DFT results

Crystal & System & Method & Remark & Result \\
\hline
α-cristobalite SiO2(101) at 4.9 NH2/nm² & etch step (*O)3Si(NH2) + HF(g) + H2O(g) → (*O)2SiF(NH2) + *OH + H2O(g) (HF breaking the Si-O back bond, with H2O as the proton's relay), 1.63 nm² slab model & r2SCAN+rVV10 & the surface is metastable, as it has a lower form & change in outward dipole moment per cell after the reaction step and removal of any gaseous product, relative to the surface before the step -0.43 e Å \\
hydroxylated α-Al2O3(0001) with 15.3 bridging OH per nm² & reaction O-H* + (O)2WF4* → (O)3WF3* + HF (later ligand exchange; following O-H* + WF6 → O-WF5* + HF and then O-H* + O-WF5* → (O)2WF4* + HF; the grafted W is bonded to two O and one OH of the surface), lateral cell size 1.37 nm² & r2SCAN+rVV10 & - & change in outward dipole moment per cell from the pre-reaction to the post-reaction surface (any gaseous product removed) -0.05 e Å \\
hydrogen-terminated germanium (111) with one Ge-H bond per top-layer atom & etch step (*Ge)GeHF2 + HF(g) + H2O(g) → *GeH + GeHF3(g) + H2O(g) (HF breaking the last Ge-Ge back bond, with H2O as the proton's relay), 1.25 nm² slab model & r2SCAN+rVV10 & - & change in outward dipole moment per cell from the initial surface to the transition state 0.04 e Å; Hirshfeld charge of the reacting F in the TS -0.26 e; Hirshfeld charge of the reacting O in the TS -0.14 e; change in outward dipole moment per cell after the reaction step and removal of any gaseous product, relative to the surface before the step 0.27 e Å \\
Si(111):H (one H per top-layer Si) & reaction Si-H* + SiH(NMe2)3 → Si-SiH(NMe2)2* + HNMe2 (ligand exchange on a hydrogen-ended surface), lateral cell size 1.15 nm² & r2SCAN+rVV10 & the saddle covers only part of the step & change in outward dipole moment per cell from the initial surface to the transition state 0.64 e Å; Hirshfeld partial charge of the reacting H at the TS 0.09 e; Hirshfeld partial charge of the reacting N at the TS -0.08 e \\
bare InAs(110) & etch step HF(g) → F (on 1 In) + H (on 1 As) (HF splitting its H-F bond, starting over In and As), 1.57 nm² cell & r2SCAN+rVV10 & - & change in outward dipole moment per cell from the initial surface to the transition state -0.10 e Å; change in outward dipole moment per cell from the initial surface to the adsorbed products -0.20 e Å \\
amorphous Si3N4 with 4.3 NH2 and 4.3 NH per nm² & etch step (*N)2(*NH)SiF + HF(g) → (*N)(*NH)SiF2 + *NH (HF breaking the Si-N back bond (to *N)), at the Si that starts bonded to F at 1.61, N at 1.70, N at 1.78 and N at 1.82 Å, whose 1.78 Å bond breaks, 1.16 nm² cell & r2SCAN+rVV10 & its edge-sharing tetrahedra may be unusually reactive; one patch of a glass that a learned potential made; one site of one small amorphous model; the surface is metastable, as it has a lower form & change in outward dipole moment per cell from the initial surface to the adsorbed products -0.01 e Å \\
Si0.5Ge0.5(100)(2×1) with two H per dimer (one on each atom) & etch step (*Si)SiH3 → *SiH + SiH2(g) (SiH2 leaving; once the site has reacted with 2 H2), Si with initial-state bonds to H at 1.48, 1.48 and 1.49 Å and to Si at 2.35 Å, 1.48 Å and 2.35 Å bonds cleaving, in a 1.22 nm² cell & r2SCAN+rVV10 & may include the relief of strain in an etched pit; one random arrangement of the alloy & change in outward dipole moment per cell after the reaction step and removal of any gaseous product, relative to the surface before the step 0.03 e Å \\